1. Rh2CuZn3 (P4/mmm): DFT-r2SCAN formation energy from the elements -0.4 eV atom⁻¹
2. intermetallic LiYbBi (P6<sub>3</sub>mc): r2SCAN+rVV10 formation energy from the elements -0.9 eV atom⁻¹
3. intermetallic Ba<sub>2</sub>Sr<sub>7</sub> (P-31m): DFT-r2SCAN formation energy from the elements 0.0 eV atom⁻¹
4. MgRu<sub>2</sub>P (magnesium ruthenium phosphide) (Cmcm): DFT-r2SCAN formation energy from the elements -0.5 eV atom⁻¹
5. K2PtCl6-type RuRb$_{2}$Cl$_{6}$: r2SCAN+rVV10 formation energy from the elements -1.6 eV atom⁻¹
6. Ca4Zn2In (R-3m): DFT-r2SCAN formation energy from the elements -0.3 eV atom⁻¹
7. Ca<sub>8</sub>BiAs<sub>5</sub> (calcium bismuth arsenide) (I-4): r2SCAN+rVV10 formation energy from the elements -1.3 eV atom⁻¹
8. CuIrTaO<sub>6</sub> (copper iridium tantalum oxide) (Pc): r2SCAN+U formation energy from the elements -1.7 eV atom⁻¹